{"formula": "monoclinic Li₂HgSiO₄", "sg": "No. 7", "case": "point defect Hᵢ", "xc": "the study of a defect in DD-RSH-CAM (with r2SCAN's lattice and size correction)", "interstitial hydrogen's donor level below the conduction-band bottom, by DD-RSH-CAM [eV]": 0.55, "defect's acceptor level by DD-RSH-CAM, above the valence-band top [eV]": 4.83, "defect's deepest level by DD-RSH-CAM, from the nearer band edge [eV]": 0.55, "formation energy of interstitial H⁺ at the valence-band top, from H2 gas, by DD-RSH-CAM [eV]": -3.13}
{"formula": "orthorhombic K₃TlNbO₃F₃", "sg": "No. 39", "case": "point defect Hᵢ", "xc": "the study of a defect in DD-RSH-CAM (on r2SCAN+rVV10's structures)", "interstitial hydrogen's donor level below the conduction-band bottom, by DD-RSH-CAM [eV]": 0.69, "defect's acceptor level by DD-RSH-CAM, above the valence-band top [eV]": 4.34, "defect's deepest level by DD-RSH-CAM, from the nearer band edge [eV]": 0.69}